Calculated properties

According to r²SCAN+U+rVV10, Li<sub>4</sub>Ni<sub>9</sub>O<sub>11</sub> (space group R-3m) has a bulk modulus of 143 GPa.
At the DFT (r2SCAN) level, CoMn<sub>3</sub>MoN<sub>5</sub> (space group P6<sub>3</sub>mc) shows a bulk modulus of 248 GPa.
At the DFT (r2SCAN) level, HN<sub>5</sub>Nb<sub>2</sub>Sc<sub>2</sub> (space group C2) shows a bulk modulus of 210 GPa.
According to r²SCAN+rVV10, Ag<sub>8</sub>Cd<sub>3</sub>InCmSn<sub>3</sub>Te<sub>12</sub>S<sub>4</sub> (space group Pm) has a bulk modulus of 42 GPa.